Simulation summary

Task: estimate the r2SCAN with HSE06 band edges result for the TiB/diamond(111) interface (remark: this method failed its lab check).
Answer: barrier height ΦBn 3.78 eV and barrier height ΦBp 1.52 eV

Q: What does r²SCAN give for the ZrC/c-BN(001) interface?
A: The interface energy E_int is 4.40 J/m2.

Q: What does r2SCAN with HSE06 band edges give for the ScCu2Ga/Si(100) interface (remark: this method failed its lab check)?
A: The barrier height ΦBn is 0.10 eV and the barrier height ΦBp is 1.01 eV.

Task: estimate the HSE06 + SOC result for an AlGaAs (37.5% Al)/GaAsP (25% P) heterostructure on a (001) GaAs substrate.
Answer: Ec(GaAs0.75P0.25) - Ec(Al0.375Ga0.625As) -0.159 eV, Ev(Al0.375Ga0.625As) - Ev(GaAs0.75P0.25) -0.147 eV, calculated energy gap of Al0.375Ga0.625As 1.812 eV and calculated energy gap of GaAs0.75P0.25 1.506 eV

Task: estimate the r2SCAN+rVV10 result for a film of Ag(111) on Li2O(111) (remark: this method failed a lab check: a work of adhesion's change between two substrates).
Answer: interfacial work of separation 0.57 J/m2, interfacial work of adhesion (bounded above by 2γ of the metal) 0.57 J/m2 and contact angle θ 123 deg

Q: What does r2SCAN+rVV10 give for CaF2(111) on top of 1L GaSe (remark: an idealized interface; this method failed its lab check)?
A: The relaxed-ion inverse interface capacitance is 5.2 m²/F and the interface contribution to EOT (relaxed ions) is 1.8 Å.

Q: What does r²SCAN give for the Sn/InAs(110) interface?
A: The interface energy E_int is 0.37 J/m2.

Q: What does r2SCAN+rVV10 give for Pm-3m LaAlO3(110) on Ia-3 Lu2O3(110)?
A: The interfacial work of separation is 1.80 J/m2, the shortest film–substrate distance is 2.16 Å and the interface dipole is 1.58 eV.

Task: estimate the r2SCAN+rVV10 result for P-3m1 PdTe2(0001) on I4/m Ba2CaWO6(101) (remark: this method failed a lab check: work of separation).
Answer: interfacial work of separation 0.44 J/m2

Task: estimate the r2SCAN+rVV10 result for Te(10-10) on top of Sr4P2O(101).
Answer: interfacial work of separation 0.95 J/m2, shortest film–substrate distance 2.48 Å and interface dipole 2.01 eV

Task: estimate the HSE06 + SOC result for an In0.125Al0.875As0.25Sb0.75/AlAsSb (56.25% Sb) heterostructure on a (001) InAs substrate.
Answer: Ec(AlAs0.4375Sb0.5625) - Ec(In0.125Al0.875As0.25Sb0.75) -0.213 eV, Ev(In0.125Al0.875As0.25Sb0.75) - Ev(AlAs0.4375Sb0.5625) 0.110 eV, calculated energy gap of In0.125Al0.875As0.25Sb0.75 1.439 eV and calculated energy gap of AlAs0.4375Sb0.5625 1.336 eV

Q: What does r2SCAN with HSE06 band edges give for Y5Si3 on GaAs(001) (remark: this method failed its lab check)?
A: The barrier height ΦBn is 0.15 eV and the barrier height ΦBp is 1.08 eV.